{"formula": "α-quartz SiO2", "sg": "P3221", "case": "F on O's site next to Hf on Si's site, charge 0, spin 1/2, about C1 symmetry, nucleus: O with 2 Si at 1.62 Å, 1.62 Å from the atom with the most spin, the lower in isotropic coupling's size of 2 such", "xc": "r2SCAN on HSE06 geometries", "remark": "this charge is never the stable one; in a test radical the isotropic part was over 25% off the all-electron value", "isotropic ¹⁷O hyperfine coupling a [MHz]": -45.6, "axial ¹⁷O hyperfine coupling b (A∥ = a + 2b) [MHz]": -4.15}
{"formula": "monoclinic HfO2", "case": "palladium substituting for hafnium (PdHf), charge -1, spin 1/2, about C1 symmetry, nucleus: O with 3 Hf at 2.14 to 2.25 Å and 1 Pd at 2.16 Å, 2.16 Å from the atom with the most spin", "xc": "PBEsol on HSE06 geometries", "isotropic ¹⁷O hyperfine coupling a [MHz]": -10.1, "axial ¹⁷O hyperfine coupling b (A∥ = a + 2b) [MHz]": -3.77, "quadrupole coupling eQVzz/h of ¹⁷O [MHz]": -3.32, "net spin on the atom (in its Voronoi cell) [electrons]": 0.021}
{"formula": "HfZrO4", "sg": "Pc, #7", "case": "tantalum–magnesium defect pair (TaHf–MgHf), polar orthorhombic phase, Hf and Zr in alternate (001) planes, charge -2, spin 1/2, about C1 symmetry, nucleus: O with 2 Zr at 2.11 to 2.18 Å, 1 Mg at 2.14 Å and 1 Ta at 2.19 Å, 2.19 Å from the atom with the most spin", "xc": "hybrid DFT (HSE06)", "isotropic ¹⁷O hyperfine coupling a [MHz]": 0.53, "axial ¹⁷O hyperfine coupling b (A∥ = a + 2b) [MHz]": -4.00, "quadrupole coupling eQVzz/h of ¹⁷O [MHz]": 0.97, "field-gradient asymmetry η": 0.40, "net spin on the atom (in its Voronoi cell) [electrons]": 0.038, "net p spin on the atom (in its PAW sphere) [electrons]": 0.009}
{"formula": "monoclinic ZrO2", "sg": "P21/c, #14", "case": "cadmium substituting for zirconium (CdZr), charge -1, spin 1/2, about C1 symmetry, nucleus: O with 2 Zr at 1.99 to 2.06 Å and 1 Cd at 2.16 Å, 2.77 Å from the atom with the most spin", "xc": "r2SCAN on HSE06 geometries", "remark": "this charge is never the stable one; in a test radical the isotropic part was over 25% off the all-electron value", "isotropic ¹⁷O hyperfine coupling a [MHz]": -12.6, "axial ¹⁷O hyperfine coupling b (A∥ = a + 2b) [MHz]": -7.51}